| Crystal | Case | Method | Remark | Result |
|---|---|---|---|---|
| the reaction HI* → H* + I* on Ru(0001) precovered with 1.3 PhEt per nm² | 1.59 nm² cell, PhEt: ethylbenzene | harmonic transition-state theory on rev-vdW-DF2 | this method missed its lab check on clean surfaces' barriers | base-10 logarithm of the forward reaction rate constant in s⁻¹ at 200 °C 11.0; base-10 logarithm of the forward reaction rate constant in s⁻¹ at 300 °C 11.4; base-10 logarithm of the forward reaction rate constant in s⁻¹ at 400 °C 11.6; log10 of the reverse reaction rate per site in s⁻¹ at unit coverages and 300 °C -7.2 |
| RhF6* dissociation to RhF5* + F* on NH/Rh(111) with 6.0 NH species/nm² | surface cell area 1.01 nm² | harmonic transition-state theory on rev-vdW-DF2 | this method missed its lab check on clean surfaces' barriers; the layer rearranges into a higher form than its reference, and a lower one may exist; may be too fast, as any rise to the separated fragments isn't counted | base-10 logarithm of the forward reaction rate constant in s⁻¹ at 200 °C 5.3; base-10 logarithm of the forward reaction rate constant in s⁻¹ at 300 °C 6.5; base-10 logarithm of the forward reaction rate constant in s⁻¹ at 400 °C 7.4 |
| the reaction Ir(CH2CHCH2)(CO)3* → Ir(CH2CCH2)(CO)3* + H* on Ir(111) precovered with 5.6 NH per nm² | 1.61 nm² cell | harmonic transition-state theory on optB88-vdW//rev-vdW-DF2 | the same calculation in rev-vdW-DF2 missed its lab check on clean surfaces' barriers; a bond is so stretched that an adsorbate may be little more than its pieces; a ligand is bound by another atom than usual; the layer rearranges into a higher form than its reference, and a lower one may exist; an adsorbed state may be short-lived; the layer has a lower arrangement that the search missed; the search may have missed a lower arrangement of the layer; may be too fast, as any rise to the separated fragments isn't counted | base-10 logarithm of the forward reaction rate constant in s⁻¹ at 200 °C 10.1; base-10 logarithm of the forward reaction rate constant in s⁻¹ at 300 °C 10.6; base-10 logarithm of the forward reaction rate constant in s⁻¹ at 400 °C 11.0 |
| MoOCl4* + Si* → MoOCl3* + SiCl* at the Si-terminated (112) facet of tetragonal MoSi2 with 16.9 Si per nm² already preadsorbed | surface cell area 1.24 nm² | harmonic transition-state theory on r²SCAN+rVV10//rev-vdW-DF2 | the same calculation in rev-vdW-DF2 missed its lab check on clean surfaces' barriers; the surface itself rearranges; the layer rearranges into a lower form than its reference; the layer has a lower arrangement that the search missed; the barrier may be too high, as the path starts above the reactants' lowest state; the barrier may be too low, as DFT didn't follow the whole path; DFT didn't follow the whole path; may be too fast, as any rise to the separated fragments isn't counted | common logarithm of the rate constant of the forward reaction in s⁻¹ per site, at 200 °C and unit coverages -2.4; common logarithm of the rate constant of the forward reaction in s⁻¹ per site, at 300 °C and unit coverages 0.5; common logarithm of the rate constant of the forward reaction in s⁻¹ per site, at 400 °C and unit coverages 2.5 |
| dissociation of Mo((CH3)3CN)2* into Mo((CH3)3CN)* and (CH3)3CN* on Si-terminated Mo5Si3(110) | - | harmonic transition-state theory on r²SCAN+rVV10//rev-vdW-DF2 | the same calculation in rev-vdW-DF2 missed its lab check on barriers; no saddle, as the path falls straight to the products | base-10 logarithm of the forward reaction rate constant in s⁻¹ at 200 °C 12.6; base-10 logarithm of the forward reaction rate constant in s⁻¹ at 300 °C 12.5; base-10 logarithm of the forward reaction rate constant in s⁻¹ at 400 °C 12.4; log10 of the reverse reaction rate per site in s⁻¹ at unit coverages and 300 °C 10.1 |
| H atom transfer from adsorbed CH3CH(CH2)CH3 to the Al-terminated Ni2Al3(10-11) surface, leaving CH3C(CH2)CH3* | - | harmonic transition-state theory on r²SCAN+rVV10//rev-vdW-DF2 | the same calculation in rev-vdW-DF2 missed its lab check on barriers; the barrier may be too low, as DFT didn't follow the whole path | base-10 logarithm of the forward reaction rate constant in s⁻¹ at 200 °C 4.0; base-10 logarithm of the forward reaction rate constant in s⁻¹ at 300 °C 5.6; base-10 logarithm of the forward reaction rate constant in s⁻¹ at 400 °C 6.7; log10 of the reverse reaction rate per site in s⁻¹ at unit coverages and 300 °C 3.8 |
| NH3* dissociation to NH2* + H* on CH2CHCH2/Mo(321) with 2.7 CH2CHCH2 species/nm² | surface cell area 1.11 nm² | harmonic transition-state theory on RPBE//rev-vdW-DF2 | - | base-10 logarithm of the forward reaction rate constant in s⁻¹ at 200 °C 4.9; base-10 logarithm of the forward reaction rate constant in s⁻¹ at 300 °C 6.1; base-10 logarithm of the forward reaction rate constant in s⁻¹ at 400 °C 7.0; log10 of the reverse reaction rate per site in s⁻¹ at unit coverages and 300 °C -1.5 |
| bond-breaking step that turns adsorbed Hf(NH3)Cl into adsorbed Hf(NH3) plus chlorine adatom on Hf/N-terminated HfN(100) | - | harmonic transition-state theory on optB88-vdW//rev-vdW-DF2 | the same calculation in rev-vdW-DF2 missed its lab check on barriers | base-10 logarithm of the forward reaction rate constant in s⁻¹ at 200 °C 5.6; base-10 logarithm of the forward reaction rate constant in s⁻¹ at 300 °C 6.7; base-10 logarithm of the forward reaction rate constant in s⁻¹ at 400 °C 7.5 |
| the reaction SiCl2CH3* → CH3* + SiCl2* on W(110) | - | harmonic transition-state theory on RPBE//rev-vdW-DF2 | only an estimate, as no saddle converged; further bonds break past the saddle | base-10 logarithm of the forward reaction rate constant in s⁻¹ at 200 °C 2.7; base-10 logarithm of the forward reaction rate constant in s⁻¹ at 300 °C 4.6; base-10 logarithm of the forward reaction rate constant in s⁻¹ at 400 °C 5.8; log10 of the reverse reaction rate per site in s⁻¹ at unit coverages and 300 °C 6.1 |
| reaction NiCp(NO)* → Ni(cyclo[CCHCHCHCH])(NO)* + H* on Ni-terminated δ-Ni2Si(100) (axes b < a < c) precovered with 22.9 Ni per nm² | surface cell area 1.05 nm² | harmonic transition-state theory on RPBE//rev-vdW-DF2 | the program warned about an electronic state; may be too fast, as any rise to the separated fragments isn't counted | base-10 logarithm of the forward reaction rate constant in s⁻¹ at 200 °C 2.9; base-10 logarithm of the forward reaction rate constant in s⁻¹ at 300 °C 4.7; base-10 logarithm of the forward reaction rate constant in s⁻¹ at 400 °C 6.0; log₁₀ of the surface reaction probability per collision from the gas phase at 300 °C 0.0 |
| reaction Ni(CH2CHCH2)(Cp)* → Ni(CH2CHCH)(Cp)* + H* on Al/Ni-terminated NiAl(110) precovered with 2.1 CH3CH(CH2)CH3 per nm² | surface cell area 0.94 nm² | harmonic transition-state theory on r²SCAN+rVV10//rev-vdW-DF2 | the same calculation in rev-vdW-DF2 missed its lab check on clean surfaces' barriers; may be too fast, as any rise to the separated fragments isn't counted | base-10 logarithm of the forward reaction rate constant in s⁻¹ at 200 °C 3.4; base-10 logarithm of the forward reaction rate constant in s⁻¹ at 300 °C 5.0; base-10 logarithm of the forward reaction rate constant in s⁻¹ at 400 °C 6.1; log10 of the probability of reaction per impinging gas molecule at 300 °C, provided the layer does not block it -5.1 |
| cleavage of adsorbed CH3 to adsorbed CH2 plus adsorbed H on Al/Ir-terminated IrAl(110) precovered to 7.8 CH3 per nm² | surface cell area 1.02 nm² | harmonic transition-state theory on optB88-vdW//rev-vdW-DF2 | the same calculation in rev-vdW-DF2 missed its lab check on clean surfaces' barriers | base-10 logarithm of the forward reaction rate constant in s⁻¹ at 200 °C 7.1; base-10 logarithm of the forward reaction rate constant in s⁻¹ at 300 °C 8.1; base-10 logarithm of the forward reaction rate constant in s⁻¹ at 400 °C 8.9; log10 of the reverse reaction rate per site in s⁻¹ at unit coverages and 300 °C 5.1 |